rutile-phase TiO₂, (101) film at -0.5% biaxial strain, space group P21/c / GGA-PBEsol (remark: not checked against measurements; its symmetry isn't settled) / total-energy difference (strained minus stress-free cell) 1.7 meV per formula unit / average biaxial stress (+ tensile, − compressive) -1.8 GPa
cubic Cu₃Pt (space group Pm-3m, no. 221), antiphase boundary with (001) as its boundary plane, with a shift of 1/2[110] / r²SCAN (remark: rough) / expansion normal to the fault plane -0.03 Å
Sn4 supported on H-capped Si(111), with a single H atom per top-layer Si atom, lowest heaped or upright form / r2SCAN+rVV10 / minimum Sn-Sn interatomic distance in the cluster 2.81 Å / nearest-neighbour distance to surface H 3.07 Å / total Bader charge of the cluster 0.06 e / cluster net spin magnetic moment from Hirshfeld analysis 0.0 μ_B / adhesion energy from a single-point free-cluster reference at the supported geometry (positive if bound) 0.29 eV
short-circuited Nb(110)/Pca2_1-ZrO₂(001)/Nb(110) heterostructure, 8 cation planes thick, bcc Nb strained to fit the film, abrupt single-domain model, polarization counted from cubic fluorite / LDA on r2SCAN+rVV10 geometries (remark: the same calculation in r2SCAN+rVV10 missed its lab check; includes any change in the interface's bonding) / switching-induced shift of the electron injection barrier (P away from minus toward the electrode) 0.24 eV
CH₃C(CH)OH(ads) → CH₂C(CH)OH(ads) + H(ads) on the Ru(10-11) surface / r2SCAN+rVV10//rev-vdW-DF2 (remark: not checked against measurements) / energy change of the surface reaction, each species adsorbed on its own -0.50 eV
monoclinic ordered Hf₀.₅Zr₀.₅O₂ (space group Pc, no. 7), Oᵢ, polar orthorhombic phase, Hf and Zr in alternate (001) planes, charge +1, spin 1/2, about C1 symmetry, nucleus: O with 1 O at 1.31 Å, 2 Zr at 2.15 to 2.22 Å and 1 Hf at 2.86 Å, part of the defect, 1.31 Å from the atom with the most spin / PBEsol on HSE06 geometries (remark: this charge is never the stable one) / isotropic ¹⁷O hyperfine constant A_iso -12.6 MHz / A_dip(¹⁷O) (A∥ = A_iso + 2A_dip) -52.3 MHz / ¹⁷O quadrupolar coupling constant C_Q -13.8 MHz / N↑ − N↓ in the atom's Voronoi cell 0.301 electrons
isolated Br⁰–Re⁰ atom pair, lowest electronic state found, spin-unrestricted / scalar-relativistic LDA (remark: unlike r2SCAN's) / N↑ − N↓ at 1.5 Å separation 0.00
near-interface V_O in a HfO₂/SiO₂/Si(001) heterostructure, 2.2 Å into the amorphous SiO2 from interface 4, the lower (001) face of Si against SiO2, at a site bonded to 2 Si / TASK (remark: one site in one model; one charge is only metastable; a nearby site is lower; a lower state of another sort isn't counted; the same calculation in HSE06 missed its lab check) / (+2/+1) charge transition level above the Si VBM -0.82 eV
bare W(110) surface, reaction Si(OH)(OtBu)3 → Si(OtBu)3* + OH* (Si(OH)(OtBu)3 = tris(tert-butoxy)(hydroxy)silane), 1.13 nm² cell / RPBE//r2SCAN+rVV10 (remark: not checked against measurements) / reaction energy before product desorption, relative to the separated reactants 0.95 eV
amorphous SiO₂ with 4.1 OH/nm², tricarbonyl(trimethylenemethane)ruthenium adsorbed on a full inhibitor layer of acetic acid (bound by AcOH + OH* → C2H3O2* + H2O; 3.4 per nm²), less one molecule per cell,, 1.45 nm² cell, gas at 10 Pa / transition-state theory on r2SCAN+rVV10 (remark: not checked against measurements; one patch of a glass that a learned potential made; the slab has a lower form; with estimated vibrations) / log10(θ) at adsorption-desorption equilibrium for the intact molecule, 250 °C, reactions ignored -8.2
polar Pca2₁ HfO₂ with cation-site Y and anion-site F fractions of 12.5% and 6.25% respectively, stress-free, one quasi-random Hf28Y4O60F4 cell, uniform polarization reversal through the tetragonal structure / HSE06 on r2SCAN+rVV10 geometries / theoretical band gap (at the transition state) 6.28 eV
gas-phase reaction Zr(MeCp)2Me(OMe) + HF → Zr(MeCp)2MeF + MeOH / transition-state theory on r2SCAN-D4//PBE0-D3(BJ) (remark: not checked against measurements; the reactants first form a complex; the barrier from the reactants' complex may be much higher) / log10 k_eff (s⁻¹) per molecule at 100 Pa co-reactant pressure and 200 °C 5.9 / log10 k_eff (s⁻¹) per molecule at 100 Pa co-reactant pressure and 300 °C 5.2 / log10 k_eff (s⁻¹) per molecule at 100 Pa co-reactant pressure and 400 °C 4.7
reaction Al(N(CH3)2)(C2H5)* → Al(N(CH3)2)* + C2H5* on Al-terminated γ-TiAl(110) / RPBE//rev-vdW-DF2 (remark: this method puts whole depositions too far uphill) / energy change of the surface reaction, each species adsorbed on its own 0.73 eV
the gas-phase ion-pair formation e⁻ + ReS → Re⁺ + S⁻ + e⁻ / ωB97M-V//ωB97X-D3(BJ) (remark: not checked against measurements; a ground state's spin is unsure) / 0 K thermochemical limit for the reaction 9.30 eV
the Au adatom on Al/Au-terminated fluorite AuAl2(110), ideal cut / PBEsol + transition-state theory with r2SCAN vibrations (remark: the same calculation in r2SCAN missed its lab check on pure metals' adatoms; may depend on the cell's size; this ideal face wouldn't be stable in equilibrium) / log10 of the defect diffusion coefficient in cm²/s at 300 °C perpendicular to [-110] -12.5
gas-phase protolysis Rh(acac)(cod) + CH3OH → Rh(CH3O)(cod) + Hacac, Hacac: acetylacetone (enol), acac: acetylacetonate, cod: 1,5-cyclooctadiene / ωB97X-D3(BJ) / d(Rh-O) for the reacting bond of reactant 1 2.05 Å / MBO(Rh–O) for the reacting bond in the first reactant 0.70 / q(Rh) (Hirshfeld, reactant 1) 0.34 e / reacting H-O bond distance in reactant 2 0.96 Å / Mayer's bond order for the reacting hydrogen-oxygen bond in the second-listed reactant 0.98
a shorted capacitor of polar (Pca21) Hf0.5Zr0.5O2 (111) between Ru(0001) electrodes, 6 cation planes thick, ordered alloy, hcp Ru strained to fit the film, abrupt single-domain model, polarization counted from cubic fluorite, with Ta in place of all the outermost cations and 1/2 O added for each outermost cation at its top interface, at the bottom electrode / r2SCAN+rVV10 (remark: this method missed its lab check; includes any change in the interface's bonding) / switching-induced shift of the electron injection barrier (P away from minus toward the electrode) -0.35 eV / switching-induced shift of the electron injection barrier, extrapolated to a thick film (P away from minus toward the electrode) -0.33 eV / effective interfacial screening length -0.046 Å
reactant complex of the gas-phase oxidative addition Ru(CH3)Cp(CO) + SiH2Cl2 → Ru(SiH2Cl)(CH3)CpCl(CO), singlet / ωB97X-D3(BJ) / d(Si–Cl) for the bond broken by the reaction 2.08 Å / Mayer bond order of the Si–Cl bond broken in the reaction 1.08 / r_Ru–Si (bond formed during the reaction) 2.31 Å / Mayer bond order of the Ru–Si bond formed in the reaction 0.86 / r_Ru–Cl (bond formed during the reaction) 3.60 Å / Mayer bond order of the Ru–Cl bond formed in the reaction 0.04
wurtzite AlN with Sc on 8.33% of the cation sites, stress-free, one quasi-random Al44Sc4N48 cell, single domain / r2SCAN+rVV10 / C11 378 GPa / C12 144 GPa / C13 118 GPa / C33 330 GPa / C44 116 GPa
inward diffusion of N at the Ir(111) surface, the most weakly bound atom of an adsorbed layer of 5.2 N atoms/nm² (3 per cell), with the others left on the surface, from its most stable site on the surface to that up to 2.15 Å deep / r2SCAN+rVV10 on rescaled rev-vdW-DF2 geometries (remark: not checked against measurements; metastable, as a structure with two adatoms bonded lies lower) / overall electronic energy barrier (w/o ZPVE) 2.39 eV
LaCl3(10-10), reaction La* + Cl* + Hhfac(g) → La(hfac)* + HCl(g) at a top La atom (originally bonded to 8 Cl), 1.96 nm² cell / HSE06-D3(BJ)//r2SCAN+rVV10 (remark: not checked against measurements) / reaction energy of ligand uptake -0.13 eV
an isolated pair of neutral In and Cs atoms, lowest electronic state found, relative to the separate atoms / scalar-relativistic LDA (remark: not checked against measurements) / two-body interaction energy at 1.4 Å separation 61.51 eV / two-body interaction energy at 1.5 Å separation 43.05 eV / two-body interaction energy at 1.6 Å separation 30.31 eV / two-body interaction energy at 1.8 Å separation 15.07 eV / two-body interaction energy at 2 Å separation 7.385 eV / two-body interaction energy at 2.2 Å separation 3.418 eV
Al₃Sc (L12, Cu3Au structure type), Σ5 (310)[001] symmetric tilt GB, P on Al site, one solute atom per 1.06 nm² / GGA-PBEsol (remark: not checked against measurements) / E_seg at the most stable segregation site, relative to a substitutional site in bulk Al₃Sc (negative if bound) -1.00 eV
Cu₂O(100) with 5.6 bridging OH/nm² (model of native copper oxide), reaction O-H* + HfCp2Cl2 → O-Hf(C5H5)Cl2* + CpH (HfCp2Cl2 = dichlorobis(cyclopentadienyl)hafnium), 1.43 nm² cell / r2SCAN+rVV10 (remark: this method missed its lab check on barriers) / activation barrier relative to the adsorbed state 1.37 eV / TS energy relative to separated reactants 0.09 eV
reaction Pt(MeCp)(CH3)3* + H* → Pt(MeCp)(CH3)2* + CH4* on Si-terminated PtSi(011) (axes b < a < c) / harmonic transition-state theory on RPBE//rev-vdW-DF2 / log10 of the forward rate constant in s⁻¹ at 200 °C, per site at unit coverages 1.9 / log10 of the forward rate constant in s⁻¹ at 300 °C, per site at unit coverages 3.9 / log10 of the forward rate constant in s⁻¹ at 400 °C, per site at unit coverages 5.2 / common logarithm of the rate constant of the back reaction in s⁻¹ per site, at 300 °C and unit coverages -7.8
antipolar orthorhombic ZrO₂ (Pbca) with 6.25 cat.% Gd, 3.12 cat.% Ti and charge-compensating oxygen vacancies (1.56% of O sites), stress-free, one quasi-random Zr29Gd2TiO63 cell / r2SCAN+rVV10 / unit-cell volume per cation site 33.96 Å³
tetragonal Ca₂Au₂Pb (space group P4/mbm, no. 127), r2SCAN structure / HSE / mean Fermi velocity v_F 10.2 ×10⁵ m/s
gaseous bis(ethylcyclopentadienyl)magnesium (Mg(EtCp)2), C atom (bonded to H, 2 C and Mg; C-C 1.42 Å, C-Mg 2.31 Å; one of 4 alike), isolated molecule / RPBE ΔSCF on r2SCAN+rVV10 geometries (remark: its lab check passed, but lacked some of these elements) / C 1s ionization potential (IP, relative to vacuum, aligned to one experimental line) 289.63 eV / C 1s binding energy shift relative to C bonded to 4 H in gas-phase CH₄ -1.21 eV
OH adsorbed on freestanding graphene, coverage 0.77 per nm², intact / RPBE-D3//r2SCAN+rVV10 (remark: not checked against measurements) / adsorption energy (negative if bound) -0.59 eV
monoclinic hafnium oxide, Cu_Hf, charge 0, spin 1/2, about C1 symmetry, nucleus: O with 2 Hf at 2.06 to 2.09 Å and 1 O at 2.35 Å, with the most spin / PBEsol on HSE06 geometries (remark: a lower, rearranged state exists) / isotropic ¹⁷O hyperfine constant A_iso -24.5 MHz / A_dip(¹⁷O) (A∥ = A_iso + 2A_dip) -93.0 MHz / ¹⁷O quadrupolar coupling constant C_Q -9.59 MHz / N↑ − N↓ in the atom's Voronoi cell 0.614 electrons
the Σ33 (554)[1-10] symmetric tilt grain boundary in fcc Cu / RPBE (remark: the same calculation in r2SCAN missed its lab check; may depend on the cell's size) / GBE (grain boundary energy) 0.453 J/m2
amorphous InGaZnO₄ (a-InGaZnO₄), O atom (bonded to 2 Ga and 2 Zn; 3.72 Å from the defect) at an O vacancy (charge +2; the missing O was bonded to 1 In, 1 Ga and 1 Zn; nearest metals Ga at 2.3 Å, In at 2.5 Å, Zn at 2.7 Å, Ga at 2.7 Å and Ga at 3.2 Å) / r²SCAN (remark: such values missed their lab check; a learned potential made the glass; the sign means little, as η is near 1) / ¹⁷O C_Q -3.31 MHz / η (EFG) 0.94